1. Mn3P in Cmcm, No. 63: GGA-PBEsol (remark: not the ground state) total magnetic moment per atom 0.35 μB/atom
2. VSn4S6Se4 in P3m1: LDA (VWN) total magnetic moment per atom 0.07 μB/atom